amorphous indium gallium zinc oxide with an atomic ratio of In:Ga:Zn = 2:1:2, 14 Ga atoms, pristine structure from quench run 2 / r2SCAN with semicore states (remark: such values missed their lab check; a learned potential made the glass) / mean absolute ⁷¹Ga NQCC (C_Q) over all Ga nuclei 18.7 MHz / magnitude of the ⁷¹Ga quadrupole coupling constant C_Q averaged over the 7 atoms with 4 O nearest neighbors 16.9 MHz / magnitude of the ⁷¹Ga quadrupole coupling constant C_Q averaged over the 7 atoms with 5 O nearest neighbors 20.5 MHz
amorphous InGaZnO4 (cooled at 3 K/ps), 24 Ga atoms, defect-free, quenched sample 1 / DFT (r2SCAN) (remark: such values missed their lab check; a learned potential made the glass) / mean absolute ⁷¹Ga NQCC (C_Q) over all Ga nuclei 16.4 MHz / magnitude of the ⁷¹Ga quadrupole coupling constant C_Q averaged over the 15 atoms with 4 O nearest neighbors 18.7 MHz / magnitude of the ⁷¹Ga quadrupole coupling constant C_Q averaged over the 9 atoms with 5 O nearest neighbors 12.5 MHz
amorphous indium gallium zinc oxide with an atomic ratio of In:Ga:Zn = 5:1:6, 6 Ga atoms, pristine structure from quench run 1 / DFT (r2SCAN) (remark: such values missed their lab check; a learned potential made the glass) / mean absolute ⁷¹Ga NQCC (C_Q) over all Ga nuclei 18.5 MHz / magnitude of the ⁷¹Ga quadrupole coupling constant C_Q averaged over the 5 atoms with 4 O nearest neighbors 17.7 MHz
amorphous In-Ga-Zn oxide (In:Ga:Zn = 1:3:2), 36 Ga atoms, defect-free, quenched sample 1 / r2SCAN with semicore states (remark: such values missed their lab check; a learned potential made the glass) / mean absolute ⁷¹Ga NQCC (C_Q) over all Ga nuclei 18.4 MHz / magnitude of the ⁷¹Ga quadrupole coupling constant C_Q averaged over the 28 atoms with 4 O nearest neighbors 18.8 MHz / magnitude of the ⁷¹Ga quadrupole coupling constant C_Q averaged over the 7 atoms with 5 O nearest neighbors 16.4 MHz
In-Ga-O in the amorphous phase (In:Ga at. ratio 1:2), 48 Ga atoms, pristine structure from quench run 1 / r2SCAN with semicore states (remark: such values missed their lab check; a learned potential made the glass) / mean absolute ⁷¹Ga NQCC (C_Q) over all Ga nuclei 18.7 MHz / magnitude of the ⁷¹Ga quadrupole coupling constant C_Q averaged over the 18 atoms with 4 O nearest neighbors 17.5 MHz / magnitude of the ⁷¹Ga quadrupole coupling constant C_Q averaged over the 27 atoms with 5 O nearest neighbors 18.9 MHz / magnitude of the ⁷¹Ga quadrupole coupling constant C_Q averaged over the 3 atoms with 6 O nearest neighbors 24.7 MHz
amorphous In-Ga-Zn oxide (In:Ga:Zn = 3:1:2), 12 Ga atoms, defect-free, quenched sample 3 / LAK on r2SCAN geometries (remark: such values missed their lab check; a learned potential made the glass) / mean absolute ⁷¹Ga NQCC (C_Q) over all Ga nuclei 12.5 MHz / magnitude of the ⁷¹Ga quadrupole coupling constant C_Q averaged over the 10 atoms with 4 O nearest neighbors 12.6 MHz
amorphous indium gallium zinc oxide with an atomic ratio of In:Ga:Zn = 1:1:2, 18 Ga atoms, pristine structure from quench run 1 / r2SCAN with semicore states (remark: such values missed their lab check; a learned potential made the glass) / mean absolute ⁷¹Ga NQCC (C_Q) over all Ga nuclei 18.0 MHz / magnitude of the ⁷¹Ga quadrupole coupling constant C_Q averaged over the 15 atoms with 4 O nearest neighbors 17.8 MHz / magnitude of the ⁷¹Ga quadrupole coupling constant C_Q averaged over the 3 atoms with 5 O nearest neighbors 19.3 MHz
amorphous indium gallium zinc oxide with an atomic ratio of In:Ga:Zn = 5:1:3, 8 Ga atoms, pristine structure from quench run 1 / r2SCAN with semicore states (remark: such values missed their lab check; a learned potential made the glass) / mean absolute ⁷¹Ga NQCC (C_Q) over all Ga nuclei 18.2 MHz